Calculated properties

## Cu3GaS6 in Cmmm
MACE-MPA-0 (machine-learned potential) results
E_f: -0.08 eV per atom

## AsInPbCl6 in P312
r2SCAN meta-GGA results
calculated E_g: 2.15 eV

## Ag4SF2 in I4/mmm
rev-vdW-DF2 results
orientationally averaged effective hole mass (harmonic average): 0.815 m_e

## Sc5GeTe4 in I4/m
OFR2 results
calculated E_g: 0.00 eV

## ferrocene (C10H10Fe) in P21/c, at 4 GPa
rVV10 results
lowest zone-centre optic mode frequency (negative when imaginary): 70.25 cm-1

## CeAs5 in P21/m, at 4.5 GPa
DFT (PBEsol) results
remark: doubtful
spin polarization ratio near the Fermi energy: 13.71 %

## PbHfO3 in Ima2, +1.5% shear strain between [001] and [010]
DFT (PBEsol) results
orientationally averaged effective hole mass (harmonic average): 1.347 m_e
elastic strain energy: 0.494 meV/atom
shear component of the stress tensor: 0.708 GPa

## tetragonal BaWO4
r2SCAN meta-GGA results
length of lattice vector a: 5.653 angstrom
unit-cell edge length c: 12.66 angstrom
calculated density: 6.323 g/cm^3
mean nearest-neighbor separation: 1.952 angstrom
smallest first-neighbour distance of tungsten: 1.794 angstrom
distance from tungsten to the furthest atom in its first coordination sphere: 1.794 angstrom
experiment: a = 5.64, c = 12.7 Å (tetragonal), density = 6.4 g/cm³ (tetragonal)

## Zr2Fe8SiGe3 in Amm2, spins alternating (100) planes
HISS results
calculated E_g: 0.00 eV

## Ba2Ru2AsPF2 in Imma, +3% shear strain between [100] and [001]
vdW-DF3-opt2 results
elastic strain energy: 2.207 meV/atom
shear component of the stress tensor: 1.181 GPa

## Ba2Ag2SnSe4S in Cm
DFT (PBEsol) results
density of electronic states g(E) within roughly 0.2 eV on either side of the Fermi level: 0.171 states/eV per atom

## Cu3Ga in Fm-3m, on the lattice of Co3Ga
LDA (VWN) results
density of electronic states g(E) within roughly 0.2 eV on either side of the Fermi level: 0.256 states/eV per atom
average v_F: 12.03 10⁵ m/s

## MnSi6 in Cmcm
PBEsol+DMFT results
calculated E_g: 0.00 eV

## Cu2P2O7 in P21/c
r2SCAN meta-GGA results
average electron effective mass: 2.25 m_e

## K5PtAuO2 in P4/mmm
AM05 results
volume per atom: 27.8 Å3/atom

## Ga7P3As4 in R3m
r2SCAN meta-GGA results
volume per atom: 21.7 Å3/atom

## Nb5Mo in Cmmm
PET-OMat-S (machine-learned potential) results
E_f: -0.03 eV per atom

## MoCoPt2 in P4/mmm
DFT (PBEsol) results
magnetic moment: 0.30 μB/atom

## Mg6RhPt5 in Cmmm, -4.5% uniaxial strain along [010], other dimensions held
r2SCAN meta-GGA results
density of electronic states g(E) within roughly 0.4 eV on either side of the Fermi level: 0.223 states/eV per atom
elastic strain energy: 24.12 meV/atom
uniaxial normal stress (compression negative): -11.68 GPa

## PtAuF6 in R-3, at 4 GPa
r2SCAN meta-GGA results
volume per atom: 12.8 Å3/atom

## MgCd2Zn4Te7 in R3m
AK13 results
average electron effective mass: 0.19 m_e

## Mg2Hg3Te5 in I-4m2
HSE06 hybrid DFT results
volume per atom: 34.7 Å3/atom

## TiF3Cl in Pm-3m
LAK results
highest spin magnetic moment among all atomic sites: 0.437 μ_B

## Tl4C2SeS5 in C2
HLE16 results
remark: doubtful
orientationally averaged effective hole mass (harmonic average): 2.078 m_e

## Fe2PdAlC in P4/mmm
r2SCAN meta-GGA results
remark: doubtful
volume per atom: 12.0 Å3/atom

## Ga7P2As3Sb2 in R3m
TM results
remark: doubtful: it includes the strain energy of another functional's geometry
E_f: -0.21 eV per atom

## Fr8HfZrTe8 in Amm2
r2SCAN50 results
calculated E_g: 4.95 eV

## Pb2Hg2SSe3 in P3m1
PET-MAD-S 1.6 (machine-learned potential) results
remark: without LO-TO splitting
highest phonon wavenumber at q = 0 (without LO–TO splitting): 185 cm-1

## Fe2CoNiGe8 in Immm, -0.8% biaxial strain in the (010) plane
DFT (PBEsol) results
magnetic moment: 0.10 μB/atom

## Fe4Pd4Pt5 in I4/m, on the lattice of Fe4Pd4Ni5
r2SCAN meta-GGA results
magnetic moment: 1.16 μB/atom

## Ba2Ga3Al4Ge in P-4m2, +4.5% biaxial strain in the (001) plane
r2SCAN meta-GGA results
length of lattice vector a: 4.804 angstrom
unit-cell edge length c: 10.45 angstrom
calculated density: 4.573 g/cm^3
mean nearest-neighbor separation: 2.846 angstrom
smallest first-neighbour distance of gallium: 2.626 angstrom
distance from gallium to the furthest atom in its first coordination sphere: 2.750 angstrom

## LiSmS2 in R-3m
MACE-MPA-0 (machine-learned potential) results
volume per atom: 21.5 Å3/atom